revPBE predicts that half-Heusler LiInGe [F-43m] (remark: doubtful) has a density of electronic states g(E) within roughly 0.2 eV on either side of the Fermi level of 0.025 states/eV per atom. PBE gives Ta2W3C2N3 [P3m1] a density of electronic states g(E) within roughly 0.2 eV on either side of the Fermi level of 0.177 states/eV per atom. PBE predicts that MnFeNi6 [P4/mmm] ((110)-plane biaxial strain: +2.4%, cell clamped out of plane) has a density of electronic states g(E) within roughly 0.2 eV on either side of the Fermi level of 0.724 states/eV per atom, a spin polarization around the Fermi energy of -44.83 %, a largest local spin magnetic moment μ_spin of 3.379 μB, an energy difference ΔE with respect to the unstrained lattice of 16.07 meV atom⁻¹ and an average in-plane normal stress (+ tensile, − compressive) of 9.608 GPa. r2SCAN gives CsCl-type PdCu (12 GPa) (remark: doubtful) a density of electronic states g(E) within roughly 0.2 eV on either side of the Fermi level of 0.558 states/eV per atom. PBE predicts that a sheet of GeGa2Te4 (remark: doubtful) has a density of electronic states g(E) within roughly 0.2 eV on either side of the Fermi level of 0.225 states/eV per atom. rVV10 gives Pb2TiRuO6 [P4/mmm] a density of electronic states g(E) within roughly 0.2 eV on either side of the Fermi level of 0.354 states/eV per atom and a spin polarization around the Fermi energy of 20.57 %. LDA gives Nb3NiZn [I4mm] a density of electronic states g(E) within roughly 0.2 eV on either side of the Fermi level of 0.705 states/eV per atom. rVV10 predicts that ordered Na0.5Li0.5Ga4 [C2/m] has a density of electronic states g(E) within roughly 0.2 eV on either side of the Fermi level of 0.214 states/eV per atom. LDA (VWN) predicts that a sheet of PtSeTe has a density of electronic states g(E) within roughly 0.2 eV on either side of the Fermi level of 0.309 states/eV per atom. revPBE gives InAu2Sb [P-6m2] (constrained to the InCu2Sb lattice) a density of electronic states g(E) within roughly 0.2 eV on either side of the Fermi level of 0.275 states/eV per atom and a ⟨v_F⟩ of 9.971 10⁵ m/s. r2SCAN predicts that IrPdSi4 [R-3m] (2 GPa) has a density of electronic states g(E) within roughly 0.2 eV on either side of the Fermi level of 0.184 states/eV per atom. PBE+D3(BJ) predicts that VPtSe4 [P2/m] has a density of electronic states g(E) within roughly 0.2 eV on either side of the Fermi level of 0.497 states/eV per atom, a spin polarization around the Fermi energy of 60.64 % and a largest local spin magnetic moment μ_spin of 1.241 μB.